DFT results

one Mo interstitial in hydrogenated amorphous silicon carbide, a-SiC:H, at 42% H, averaged over the lowest-energy site in each cell by r2SCAN+rVV10 on r2SCAN geometries (remark: not checked against measurements; the glass is a bond-switching model) -> (+/0) defect level above the top of the valence band 0.78 eV
diamond cubic Si [Fd-3m], interstitial Ti, in its lowest form at each charge by DD-r2SCAN -> (2+/+) defect level above the top of the valence band 0.06 eV, rate of change with pressure of ET − EV for the (+2/+1) level -11 meV/GPa, pressure coefficient of the (+2/+1) transition level relative to the conduction band, as depth below the CBM -6 meV/GPa; vs experiment: Si (Fd-3m): defect level above the valence band = 0.25 eV (for Ti, double donor, H180 level, usually assigned to interstitial Ti)
B-for-S substitution in a freestanding 1T-phase HfS₂ monolayer by hybrid DFT (HSE06) (remark: one charge is never the lowest in HSE06 (negative U); such values missed their lab check) -> (−/2−) defect level above the top of the valence band 2.19 eV, (−/2−) defect level below the bottom of the conduction band -0.01 eV, ε(-1/-2) vs. vacuum -4.87 eV
In_N in free-standing monolayer h-BN by hybrid DFT (HSE06) (remark: such values missed their lab check) -> (+/0) defect level above the top of the valence band 1.71 eV, ε(+1/0) vs. vacuum -4.86 eV, acceptor ionization energy (0/−) 4.85 eV, ε(0/-1) vs. vacuum -1.72 eV
4H-CSi [P6₃mc, no. 186], In replacing C, site 2b, first coordination shell 4 × Si, average site–Si distance 1.88 Å by r2SCAN with HSE06 band edges (remark: an unsure finite-size correction; the host's gap may be too narrow; this method missed its lab check) -> (3+/2+) defect level above the top of the valence band 0.57 eV, (3+/2+) defect level below the bottom of the conduction band 2.57 eV
wurtzite BeO, S replacing O by hybrid DFT (HSE06) (remark: the carriers may be the host's own; a charge may not be stable; the host's gap may be too narrow) -> (4+/2+) defect level above the top of the valence band 0.50 eV, (4+/2+) defect level below the bottom of the conduction band 9.07 eV
Se atom at an interstitial site inside a suspended 2H-WSe₂ monolayer by r2SCAN+rVV10 with spin–orbit coupling (remark: the same atoms are lower as another defect; such values missed their lab check) -> (2+/+) defect level above the top of the valence band -0.51 eV, (2+/+) defect level below the bottom of the conduction band 1.93 eV, ε(+2/+1) vs. vacuum -5.60 eV, (+/0) defect level above the top of the valence band 0.35 eV, donor ionization energy (+/0) 1.06 eV, ε(+1/0) vs. vacuum -4.74 eV
HfO₄Zr [Pc, no. 7], complex formed by an O vacancy defect and an O vacancy defect, ordered alloy, lowest-energy configuration for each charge state by hybrid DFT (HSE06) (remark: the pair may not be bound; its two charges lie on unlike sites or axes; not checked against measurements) -> (4+/2+) defect level above the top of the valence band 3.71 eV
additional Mo atom in organosilicate glass (SiCOH) with a 25% fraction of CH₂ bridging groups, averaged over the lowest-energy site in each cell by DFT (r2SCAN) (remark: not checked against measurements; the glass is a bond-switching model) -> (2+/+) defect level above the top of the valence band 1.16 eV, (+/0) defect level above the top of the valence band 2.82 eV
Al₇N₈Sc [Cm, no. 8], Re replacing Sc, ordered phase of the alloy by DD-RSH-CAM (remark: spin-orbit coupling matters here, and is left out; less sure for a partly filled d or f shell; the carriers may be the host's own; a charge may not be stable) -> (4+/3+) defect level above the top of the valence band 0.74 eV, (4+/3+) defect level below the bottom of the conduction band 5.27 eV
alpha-Al2O3 [R-3c], interstitial B by r2SCAN with HSE06 band edges (remark: a lower state may be missing; an unsure finite-size correction; the host's gap may be too narrow) -> (3+/+) defect level above the top of the valence band 5.19 eV, (3+/+) defect level below the bottom of the conduction band 2.92 eV
O₂-for-S substitution in a free-standing octahedral (1T) ZrS₂ monolayer by r2SCAN+rVV10 with spin–orbit coupling (remark: the same atoms are lower as another defect; one charge is never the lowest in HSE06 (negative U); such values missed their lab check) -> (2+/+) defect level above the top of the valence band -0.12 eV, (2+/+) defect level below the bottom of the conduction band 1.61 eV, ε(+2/+1) vs. vacuum -6.88 eV, (+/0) defect level above the top of the valence band -0.51 eV, donor ionization energy (+/0) 2.01 eV, ε(+1/0) vs. vacuum -7.27 eV